Calculated properties

gaseous WCl5(NEt2)⁻, doublet, anion of: pentachloro(diethylamido)tungsten; ωB97X-D3(BJ); maximum Cl–W–N valence angle: 180 degrees
adsorbed SiH2Br2 on the Mo–Si-terminated t-MoSi2(110) surface (t = tetragonal); detailed balance with unit sticking on r²SCAN+rVV10//rev-vdW-DF2 (remark: the same calculation in rev-vdW-DF2 missed its lab check on binding energies; some starts fell apart, so it may be short-lived); log10 k_des(200 °C) in s⁻¹: -5.0; log10 k_des(300 °C) in s⁻¹: -1.3; log10 k_des(400 °C) in s⁻¹: 1.3
amorphous Ga-Zn oxide (Ga:Zn = 5:1), O atom (bonded to 3 Ga; 3.13 Å from the defect) at an O vacancy with one H 2.2 Å away (charge -1; as H on metal; the missing O was bonded to 2 Ga and 1 Zn; the metals nearest to the vacant site are Ga at 1.6 Å, Ga at 1.7 Å, Zn at 2.4 Å, Ga at 3.0 Å and Ga at 3.1 Å); HSE06 on r²SCAN geometries (remark: such values missed their lab check; a learned potential made the glass; metals trap two of the electrons); ¹⁷O quadrupolar coupling constant C_Q: 5.02 MHz
clean p(2×2)-reconstructed Si(100) surface with asymmetric dimers, band of the skeletal bend at CH bonded to two C and Hf (mixed with the bend of CH bonded to two C and Hf; skeletal bend at Hf bonded to five C, two N and two Si; the higher in wavenumber of 2 such; one mode per cell) at the reacting site after the step HfCp(NMe2)3 → Hf(C5H5)(NMe2)2* + NMe2*, 1.2 nm² cell; DFT-PBEsol (remark: not checked against measurements; the product may have lower forms; rough, from few k-points); integrated IR absorption intensity per cell, summed over both in-plane polarisations: 17 km/mol
bare tetragonal SrTiO3(001), SrO-ended, ordered monolayer of the thiol C8H18S (R-SH → RS* + H*, R = octyl, H* on a surface anion), 3.3 molecules per nm², 1 per cell; rev-vdW-DF2 (remark: not checked against measurements); reaction energy per molecule relative to the uncoated surface and gas-phase molecules (negative = favorable): -1.88 eV; monolayer formation energy per unit area from the uncoated surface and the gas (negative if favourable): -6.2 eV/nm²
hydroxylated (-111) surface of monoclinic ZrO2, with 4.5 bridging OH per square nanometre, ordered monolayer of the aminosilane C16H37NSi (O-H* + R-SiMe2(NMe2) → O-SiMe2R* + HNMe2, R = dodecyl), 2.25 molecules per nm², 1 per cell; optB88-vdW on rev-vdW-DF2 geometries (remark: not checked against measurements; includes a rearrangement of the surface); reaction energy per molecule relative to the uncoated surface and gas-phase molecules (negative = favorable): -2.25 eV
reaction Mo(CH2CHCH2)Cp(CO)2* + O* → Mo(CH2CHCH2)Cp(CO)* + CO2* on Mo(321); harmonic transition-state theory on rev-vdW-DF2 (remark: this method missed its lab check on barriers; an adsorbate's ring lies on the surface, and has nearly left its metal; the barrier may be too low, as DFT didn't follow the whole path); log10 k_fwd (s⁻¹ per site, unit coverages) at 200 °C: -11.7; log10 k_fwd (s⁻¹ per site, unit coverages) at 300 °C: -7.3; log10 k_fwd (s⁻¹ per site, unit coverages) at 400 °C: -4.3; base-10 logarithm of the per-site reverse rate constant in s⁻¹ at 300 °C and unit coverages: -3.5
amorphous phase of Sc2O3, one Ne atom, at one cell's lowest site, centred 2.08 Å from the nearest atom of the undisturbed glass, closest contact Ne to O 2.56 Å; PBE0-D3(BJ) on r²SCAN+rVV10 geometries (remark: not checked against measurements; a learned potential made the glass; bonds of the glass change); ΔE_sol (free gas → dissolved state, negative if exothermic): 0.49 eV
interstitial F in amorphous In-Ga-Zn oxide (In:Ga:Zn = 5:1:6), at a site where it rests at charge -1 as a fluoride ion, with F bonded to Ga at 2.02 Å, In at 2.33 Å, Zn at 2.45 Å, Fermi level at the conduction band minimum, against ½F2; HISS (remark: a learned potential made the glass; not checked against measurements; one site in one model; includes a lasting rearrangement of the glass); formation energy at charge -1: -3.72 eV
amorphous oxide of In and Ga in the atomic ratio 3:1, O atom (bonded to 4 In; 3.93 Å from the defect) at interstitial H (charge +1; as a hydroxyl; nearest metals Ga at 2.4 Å, In at 2.6 Å, In at 2.7 Å, In at 2.9 Å and In at 3.1 Å); DFT-r2SCAN (remark: not checked against measurements; a learned potential made the glass; without the cell's charged background, about 0.2 eV higher per unit of positive charge; with the core hole its sign may differ); initial-state O 1s core-level shift (CLS) from the mean O binding energy in the defect-free film: -0.02 eV; O 1s binding energy shift without final-state effects, relative to the same atom in the absence of the defect: 0.16 eV
clean GaAs(001)-c(4×4)α, reaction H2S(g) → SH* + H* (dissociative adsorption; SH goes to the Ga atom and H to the As atom) at the two atoms of one dimer (bare Ga and bare As), the dimer is the middle one of its block, 1.28 nm² cell; transition-state theory on RPBE//r²SCAN+rVV10 (remark: r2SCAN+rVV10 missed its lab check on barriers); log rate (base 10, s⁻¹ per free site) with the gas at 1 Torr as the initial state, at 400 °C: -2.0; log rate (base 10, s⁻¹ per free site) with the gas at 1 Torr as the initial state, at 550 °C: -1.2; log rate (base 10, s⁻¹ per free site) with the gas at 1 Torr as the initial state, at 700 °C: -0.6
lithium metatantalate in R3c, rhombohedral, LiNbO3-type structure, in biaxial tension in (0001), equal strains in the plane, free along its normal; DFT-r2SCAN (remark: the structure may change to another form before the highest stress; past the first instability in r2SCAN); mean in-plane Cauchy stress at a biaxial strain of 12.8%: 15.0 GPa; mean in-plane Cauchy stress at a biaxial strain of 13%: 15.5 GPa; mean in-plane Cauchy stress at a biaxial strain of 13.2%: 16.2 GPa; mean in-plane Cauchy stress at a biaxial strain of 13.5%: 16.6 GPa; mean in-plane Cauchy stress at a biaxial strain of 13.8%: 17.2 GPa; mean in-plane Cauchy stress at a biaxial strain of 14%: 17.7 GPa